DFT results

VAl2O4 (No. 59) by HSE → calculated minimum vertical gap between the valence and conduction bands 1.78 eV, volumetric mass density 4.21 g cm⁻³, E_hull (compound itself excluded from the hull) 19 meV per atom